Calculated properties

At the transition-state theory on rev-vdW-DF2//r2SCAN+rVV10 level, the reaction O-H* + Ru(EtCp)2 → O-Ru(EtCp)* + EtCpH (Ru(EtCp)2 = bis(ethylcyclopentadienyl)ruthenium) at a full inhibitor layer of 1,3-diisopropylimidazol-2-ylidene (bound by IiPr + H* → C9H17N2*; 0.7 per nm²) on amorphous SiO2 with 4.1 OH per nm² (1.45 nm² cell, gas at 10 Pa) (remark: not checked against measurements; one patch of a glass that a learned potential made; the slab has a lower form; with estimated vibrations) shows a log10(k_des/s⁻¹) of the gaseous product at 250 °C of 2.2.